DFT results

When the gas-phase dissociative electron attachment e⁻ + Ir(EtCp) → Ir + EtCp⁻ is calculated with CCSD(T)//ωB97X-D3(BJ) (remark: not checked against measurements; some of this molecule's thresholds have a large triples correction; includes a large, rough spin-orbit shift), the thermochemical threshold E<sub>th</sub>(0 K) is 1.37 eV.